Calculated properties

PET-OMat-S (machine-learned potential) gives CsScSTe (space group R3m, No. 160) a lowest optical phonon at the zone centre (negative if imaginary) of 54.14 cm⁻¹.

N12 predicts that Mg2SeTe (space group P4/mmm) has a lowest optical phonon at the zone centre (negative if imaginary) of 40.81 cm⁻¹.

r²SCAN gives Cs4TlBr5 (space group I4) (+0.5% biaxial strain in the (001) plane) a lowest optical phonon at the zone centre (negative if imaginary) of 27.92 cm⁻¹, a mean electronic relative permittivity of 2.699, a long-wavelength refractive index (mean over directions) of 1.643 and a birefringence (extraordinary less ordinary index) of -0.001.

r²SCAN predicts that MgRhZn (space group Amm2, No. 38) ((100) plane strained biaxially by +1%) has a lowest optical phonon at the zone centre (negative if imaginary) of 80.81 cm⁻¹.

GGA-PBEsol predicts that CsNaSe (space group P4/nmm) has a lowest optical phonon at the zone centre (negative if imaginary) of 48.79 cm⁻¹, a mean electronic relative permittivity of 4.238, a long-wavelength refractive index (mean over directions) of 2.059 and a birefringence (extraordinary less ordinary index) of -0.007.

r²SCAN predicts that ReNiB2 (space group Amm2, No. 38) has a lowest optical phonon at the zone centre (negative if imaginary) of 129.7 cm⁻¹.

GGA-PBEsol predicts that Rb2NaZnF6 (space group Fm-3m) has a lowest optical phonon at the zone centre (negative if imaginary) of 80.79 cm⁻¹.

GGA-PBEsol gives In2Ga2As3Sb (space group P3m1, No. 156) ([1-100] axis strained uniaxially by +1.6%) a lowest optical phonon at the zone centre (negative if imaginary) of 27.74 cm⁻¹.